First-principles data

Task: estimate the r2SCAN with spin-orbit coupling result for tetragonal mercury indium selenide (HgIn<sub>2</sub>Se<sub>4</sub>) (I-42m).
Answer: share of the conduction edge's spins on one axis in r2SCAN 50 % and valley splitting of the valence edge in r2SCAN 0.000 meV